First-principles data

Crystal & Space group & System & Functional & Remark & Result \\
\hline
Ba + Pt system (two neutral atoms in free space) & - & lowest electronic state found, relative to the separate atoms & scalar-relativistic r2SCAN & not checked against measurements & pair interaction energy at an interatomic distance of 0.4 Å 9085.8 eV; pair interaction energy at an interatomic distance of 0.45 Å 6347.7 eV; pair interaction energy at an interatomic distance of 0.5 Å 4589.1 eV; pair interaction energy at an interatomic distance of 0.6 Å 2546.4 eV; pair interaction energy at an interatomic distance of 0.7 Å 1465.0 eV; pair interaction energy at an interatomic distance of 0.8 Å 880.2 eV \\
WSi$_2$ & I4/mmm, No. 139 & self-supporting film (orientation (001), thickness 1.17 nm), 9 atomic layers, both faces Si-terminated and cut 1.29 Å above the next W layer, 300 K, current along [110] & RPBE on rescaled r2SCAN geometries & not checked against measurements & ballistic Landauer conductance per unit width at μ − E$_F$ = -0.2 eV 7.22 G₀/nm; ballistic Landauer conductance per unit width at μ − E$_F$ = -0.1 eV 5.71 G₀/nm; ballistic Landauer conductance per unit width at μ − E$_F$ = +0.1 eV 7.66 G₀/nm; ballistic Landauer conductance per unit width at μ − E$_F$ = +0.2 eV 8.83 G₀/nm \\
amorphous In-Ga-Zn-O (In:Ga:Zn = 2:3:1) & - & O atom (bonded to 2 Ga and 1 Zn; 3.43 Å from the defect) at interstitial H (charge -1; as H on metal; nearest metals Ga at 1.5 Å, Ga at 1.9 Å, Ga at 3.1 Å, Ga at 3.6 Å and In at 3.8 Å) & HSE06 on r2SCAN geometries & such values missed their lab check; a learned potential made the glass; usually not the lowest form at this charge; includes a lasting rearrangement of the glass & C_Q (e²qQ/h) of ¹⁷O 5.30 MHz \\
hydrogenated amorphous silicon carbonitride (SiCN:H) with 21% H (modelled as Si46N32C26H28) & - & reaction Si-C + HF → Si-F + H-C of one molecule with one Si-C bond, at one 1.96 Å bond picked for a low transition state, with the attacked Si bonded to 1 N and 3 C, and the leaving C to 4 Si at angles of 85°, 110° and 132° to the bond & r2SCAN+rVV10 & the glass is a bond-switching model; this glass's gap and easiest reactions may be those of defects & calculated band gap E$_g$ at Γ of the pristine host (no molecule present) 3.15 eV; calculated cell bandgap at the Γ point with the molecule adjacent, prior to reaction 3.12 eV; calculated gamma-point energy gap of the simulation cell at the TS geometry 3.24 eV; calculated supercell band gap at Γ in the product state 3.05 eV \\
the gas-phase dissociation GaMe3(NCMe)⁻ → GaMe2(NCMe) + CH3⁻ & - & NCMe: acetonitrile & ωB97M-V//ωB97X-D3(BJ) & not checked against measurements & dissociation energy at 0 K 3.42 eV \\
B-doped wurtzite AlN with B on 4.17% of cation sites & - & stress-free, one quasi-random Al46B2N48 cell, uniform polarization reversal through the layered hexagonal structure & HSE06 on r2SCAN+rVV10 geometries & not checked against measurements & energy barrier to polarisation reversal, ΔE$_b$ 255.1 meV per formula unit \\
hydrogenated amorphous silicon carbon nitride (SiCN:H) with 39 at.% H (model composition Si$_{36}$N$_{22}$C$_{28}$H$_{54}$) & - & reaction Si-N + CH3OH → Si-OCH3 + H-N of one molecule with one Si-N bond, at one 1.76 Å bond picked as typical, with the attacked Si bonded to 4 N, and the leaving N to 1 H and 2 Si at angles of 112° and 113° to the bond & r2SCAN+rVV10 & this method missed its lab check on reaction energies; the glass is a bond-switching model; other bonds change too & change in Gibbs free energy on reaction at 1 bar per gaseous species and 25 °C 1.77 eV; change in Gibbs free energy on reaction at 1 bar per gaseous species and 400 °C 2.55 eV; change in Gibbs free energy on reaction at 1 bar per gaseous species and 900 °C 3.55 eV \\
α-cristobalite SiO$_2$(101) with a single-silanol density of 4.9 × 10^14 cm⁻² & - & etch step (*CH2)2(*O)SiF + H(g) → (*CH2)(*O)SiF• + *CH3 (H• breaking the Si-C back bond, from the C side; CH2 in place of two of the site's O neighbours), 1.63 nm² cell & ωB97M-V//r2SCAN+rVV10 with a CCSD(T) cluster correction & not checked against measurements & E$_{ads}$ of the reactant prior to reaction (more negative = stronger binding) 0.01 eV \\
wurtzite Al$_{0.67}$Sc$_{0.33}$N(0001) film sandwiched between Si-terminated NiSi$_2$(111) electrodes under short-circuit conditions & - & 8 cation planes thick, ordered alloy with zigzag chains of the rarer cation, fluorite-type NiSi2 strained to fit the film, abrupt single-domain model, polarized from bottom to top, with one N moved from the film's outermost layer into the electrode at the top interface, one per 83 Å², neutral cell & PBEsol with a finer k-mesh on r2SCAN+rVV10 geometries & not checked against measurements; includes the electrode's rearranging & net energy of relocating that N atom into the electrode 3.93 eV \\
gas-phase reaction TiEt3 → TiEt2 + Et & - & - & ωB97M-V//PBE0-D3(BJ) & - & bond dissociation energy at 298 K (as an enthalpy) 241.9 kJ mol⁻¹; reaction Gibbs energy, Δ$_r$G, at T = 298 K and p = 1 bar 194 kJ mol⁻¹; reaction Gibbs energy, Δ$_r$G, at T = 500 K and p = 1 bar 160 kJ mol⁻¹; reaction Gibbs energy, Δ$_r$G, at T = 700 K and p = 1 bar 125 kJ mol⁻¹ \\
HfSiO$_4$ & I4$_1$/amd, No. 141 & oxygen–hafnium divacancy (VO–VHf), charge -3, spin 1/2, about Cs symmetry, nucleus: Si with 3 O at 1.63 Å, with the most spin & HSE06 hybrid DFT & - & Voronoi spin population of the atom 0.622 electrons; PAW-sphere s spin population of the atom 0.093 electrons; l = 1 component of the spin population in the atom's PAW sphere 0.148 electrons; d contribution to the site's PAW-sphere spin magnetisation 0.022 electrons \\
wurtzite-type AlN with strontium substituted on 8.33% and hafnium on 8.33% of the cation sites & - & stress-free, one quasi-random Al40Sr4Hf4N48 cell & GGA-PBEsol & the same calculation in r2SCAN+rVV10 missed its lab check & ion-clamped dielectric constant perpendicular to c 5.14; electronic contribution-only relative permittivity ε$_∞$,33, 3 ∥ c 5.39 \\
amorphous ternary oxide containing gallium and zinc in a mole ratio of 1 to 5 & - & O atom (neighbours Ga at 1.81 Å (which has 3 O), Zn at 1.94 Å (4 O), Zn at 2.02 Å (4 O); 2.66 Å from the defect) at an O vacancy (charge +1; the missing O was bonded to 2 Ga and 1 Zn; nearest metals Ga at 1.4 Å, Ga at 1.7 Å, Zn at 2.6 Å, Zn at 3.1 Å and Zn at 3.2 Å) & LAK on r2SCAN geometries & a learned potential made the glass; the structure isn't a minimum in HSE06; this form is never the stable one in HSE06 & integrated s spin density within the atom's PAW sphere 0.005 electrons; p contribution to the atom's net spin in its projector augmented-wave (PAW) sphere 0.099 electrons \\
Co & P63/mmc & free-standing 1.06 nm thick (10-10) film, 10 atomic layers, both faces Co-terminated and cut 0.71 Å above the next layer, 300 K, current along [1-210] & r2SCAN on rescaled PBEsol geometries & not checked against measurements & ballistic Landauer conductance per unit width at μ − E$_F$ = -0.2 eV 15.6 G₀/nm; ballistic Landauer conductance per unit width at μ − E$_F$ = -0.1 eV 15.6 G₀/nm; ballistic Landauer conductance per unit width at μ − E$_F$ = +0.1 eV 16.5 G₀/nm; ballistic Landauer conductance per unit width at μ − E$_F$ = +0.2 eV 17.2 G₀/nm \\
reaction MoHCp(CO)3* + O* → MoH(cyclo[CCHCHCHCH])(CO)3* + OH* on Mo(110) & - & - & r2SCAN+rVV10//rev-vdW-DF2 & this method puts whole depositions too far uphill & ΔE$_{rxn}$ (species adsorbed separately) 1.07 eV \\
N on C's site with added H near the interface of SiO2 on 4H-SiC(11-20) & - & 2.4 Å into the 4H-SiC from interface 1 & HSE06 hybrid DFT & one site in one model & net magnetic moment (spin only) in charge state +1 1 μB; max. Hirshfeld spin per atom (C, q = +1) 0.56 μB \\
Ge & Fd-3m & in biaxial tension in (100), equal strains in the plane, free along its normal & GGA-PBEsol & - & mean in-plane true stress σ$_∥$ (biaxial ε = 0.8%) 0.96 GPa; mean in-plane true stress σ$_∥$ (biaxial ε = 2%) 2.29 GPa; mean in-plane true stress σ$_∥$ (biaxial ε = 4%) 4.19 GPa; mean in-plane true stress σ$_∥$ (biaxial ε = 6%) 5.68 GPa; mean in-plane true stress σ$_∥$ (biaxial ε = 8%) 6.95 GPa; mean in-plane true stress σ$_∥$ (biaxial ε = 10%) 7.74 GPa \\
monoclinic ZrO$_2$($\bar{1}$11), hydroxylated (4.5 bridging OH per nm²) & - & reaction Zr(NMe2)4 → Zr(NMe2)3* + NMe2* (Zr(NMe2)4 = tetrakis(dimethylamido)zirconium) at a full inhibitor layer of bis(dimethylamino)dimethylsilane (bound by SiMe2(NMe2)2 + H* → SiC4H12N* + C2H7N; 2.3 per nm²), 1.33 nm² cell, gas at 10 Pa & transition-state theory on r2SCAN+rVV10 & not checked against measurements; from a constrained structure, not a true saddle; the final products' energy is unknown; the reference layer relaxed to a lower form; with estimated vibrations & log10 of the site-normalized net reaction rate in s⁻¹ at 150 °C, with competing channels neglected -64.6; log10 of the site-normalized net reaction rate in s⁻¹ at 250 °C, with competing channels neglected -53.8; log10 of the site-normalized net reaction rate in s⁻¹ at 350 °C, with competing channels neglected -46.5 \\
F adatom on AlN(0001) with 3/4 of the top-layer Al atoms capped by OH and 1/4 by H$_2$O & - & coverage 1.00 per nm² & ωB97M-V//r2SCAN+rVV10 & not checked against measurements; the slab has an unscreened polarization field; the surface is metastable, as it has a lower form; a bond of the surface opens & E$_{ads}$ (negative for stable adsorption) -1.76 eV; adsorption energy with respect to 1/2 F$_2$(g) -0.94 eV \\
CI adsorbed on Ru(0001) & - & - & rev-vdW-DF2 & this method missed its lab check & formation energy E$_f$ with respect to gaseous CH$_4$, HI and H$_2$ 0.44 eV \\
hydroxylated MgO(111), with 13.1 bridging OH per nm² & - & reaction O-H* + MoO2Cl2 → O-MoO2Cl* + HCl (first ligand exchange), 0.91 nm² cell & transition-state theory on HSE06-D3(BJ)//r2SCAN+rVV10 & r2SCAN+rVV10 missed its lab check on barriers & log10[k(100 °C)/s⁻¹], starting from the adsorbed state 10.5; log10[k(200 °C)/s⁻¹], starting from the adsorbed state 11.0; log10[k(300 °C)/s⁻¹], starting from the adsorbed state 11.2; log10[k(400 °C)/s⁻¹], starting from the adsorbed state 11.4 \\
sinoite (Si$_2$ON$_2$) & - & H interstitial ($\mathrm{H_{i}}$) & HSE06 hybrid DFT & a lower state may be missing & highest thermodynamically stable charge state 1 e; lower limit of the stable charge states -1 e \\
amorphous InGaZnO$_4$ & - & O atom (bonded to 3 In; 3.40 Å from the defect) at interstitial H (charge +1; as a hydroxyl; nearest metals Zn at 2.4 Å, In at 2.7 Å, In at 2.9 Å, Zn at 2.9 Å and In at 2.9 Å) & r2SCAN meta-GGA & such values missed their lab check; a learned potential made the glass; includes a lasting rearrangement of the glass & C_Q (e²qQ/h) of ¹⁷O 3.42 MHz; quadrupolar asymmetry parameter η$_Q$ 0.52 \\
near-interfacial nitrogen vacancy in the Si$_4$O$_5$N$_2$/Si(001) system & - & 1.9 Å into the amorphous Si4O5N2 from interface 2, at a site bonded to 3 Si, Fermi level at the VBM of Si, against N2 molecules & HISS & one site in one model; the defect moves or rebonds away from this site; not checked against measurements & defect formation energy E$_f$ for q = +1 3.10 eV \\
Si(111) with a full top-site H termination (one H per top Si atom) after adsorbing 0.9 HCl per nm² & - & 1.15 nm² cell & r2SCAN+rVV10 & a rebuilt layer, which a real surface needn't reach; this method missed its lab check on level shifts & E$_{VBM}$ − E$_{vac}$ of the slab -5.26 eV; absolute conduction band edge energy of the slab (vacuum scale) -3.91 eV \\
Cu(NH$_2$OH)$_2$(H$_2$O)⁺ (aq) & - & T-shaped, singlet, ligand bound by 2 amine N, protonated at O on N ×2; ligand, in any protonation state: hydroxylamine & B3LYP-D4/C-PCM with no outer waters & - & shortest bond length from Cu to the ligand's amine N 1.948 Å; longest bond length from Cu to the ligand's amine N 1.956 Å; d(Cu–OH2) 2.464 Å \\
hydroxyl-terminated wurtzite ZnO(0001) with bridging OH at a surface density of 5.6 nm⁻² & - & surface O atom (bonded to 2 H and Zn; donating 2 H bonds to O; 0.6 Å above the adsorbate-free surface's top heavy atom) beside reacted SiMe3Cl (split into C3H9Si (on O) and Cl (on Zn)), coverage 0.92 per nm² & r2SCAN ΔSCF on r2SCAN+rVV10 geometries & its lab check passed, but had no case like this; the slab has an unscreened polarization field; the slab's own field lowers the top's lines by roughly 0.2 eV against the substrate's; other products may be lower & O 1s XPS binding energy referred to the vacuum level of the surface before adsorption and calibrated to a single measured peak 535.55 eV; binding energy offset of the oxygen 1s photoemission peak from the substrate's own peak 2.27 eV; initial-state term of ΔE$_B$(O 1s) relative to the substrate line 0.58 eV \\
N substituting for O at the 180° domain wall on (100) in tetragonal BaTiO$_3$ & - & with a and b clamped to SrTiO3, charge -1, defect at (0.5, 0.5, 0) of the non-polar parent's cell, one defect per 65 Å² of wall & LDA on r2SCAN+rVV10 geometries & not checked against measurements; uncorrected for its images' field, which can attract the wall & defect binding energy at the domain wall, where positive values favour binding 0.010 eV; energy difference between the two domains (absolute value) 0.001 eV \\
polar orthorhombic (Pca21) HfO2 with Ni on 9.38% of the cation sites and compensating vacancies on 4.69% of the O sites & - & stress-free, one quasi-random Hf29Ni3O61 cell, single domain, axis 1 the long one and 3 along the polarization as counted from fluorite & GGA-PBEsol & not checked against measurements; the gap is narrow, which makes responses unsure & piezoelectric stress coefficient e$_{33}$ -0.87 C m⁻²; piezoelectric stress coefficient e$_{31}$ -0.51 C m⁻²; piezoelectric stress coefficient e$_{32}$ -0.72 C m⁻²; piezoelectric stress coefficient e$_{15}$ 0.03 C m⁻²; piezoelectric stress coefficient e$_{24}$ 0.91 C m⁻² \\
gaseous RuHCl & - & name: chlorohydridoruthenium & ωB97M-V without VV10//ωB97X-D3(BJ) & not checked against measurements; a ground state's spin is unsure & orientationally averaged static electronic polarizability 8.20 Å^3 \\
free-standing (100) film of 2 cation layers cut from body-centred tetragonal (P42/mnm) GaN & - & indexed on a 5.5 × 5.5 × 3.2 Å cell, bare & r2SCAN+rVV10 & not checked against measurements & mean cation–N bond length for 3-coordinate N at the surface 1.84 Å; mean QTAIM charge of surface N with 3 nearest-neighbour cations -1.60 e; mean cation–N bond length for 4-coordinate N at the surface 1.95 Å; mean QTAIM charge of surface N with 4 nearest-neighbour cations -1.62 e \\
pseudomorphic Ni on Cu(111) & - & 3 monolayers & r2SCAN+rVV10 & - & electron work function 4.82 eV; d$_{min}$ between first-ML atoms and substrate Cu 2.50 Å; mean Bader charge per first-layer atom -0.03 e; abs(m$_s$) per atom in the topmost layer, Hirshfeld partitioning 0.83 μB; surface d-band center vs. E$_F$, top layer -1.80 eV \\